DFT-HSE06 predicts that trigonal thallium(I) sulfide (Tl2S) in P31m has a calculated band gap of 1.38 eV. In experiments on Tl2S (R-3), the band gap is 1.2 eV. DFT-r2SCAN gives ZnCl2 in Pa-3 a calculated band gap of 2.79 eV. r²SCAN+rVV10 gives TcOF2 in Cmc21 a calculated band gap of 1.10 eV. DFT-HSE06 predicts that BaBe2N2 in I4/mcm has a calculated band gap of 2.34 eV. DFT-PBE gives tetragonal ScNiBeN in P4/nmm a calculated band gap of 0.00 eV. HSEsol predicts that BaGe2S5 in Cm has a calculated band gap of 2.59 eV. DFT-HSE06 gives Ba2CdBi2 in Ibam a calculated band gap of 0.48 eV. DFT-HSE06 gives W3Te2SeS3 in Cm a calculated band gap of 1.16 eV.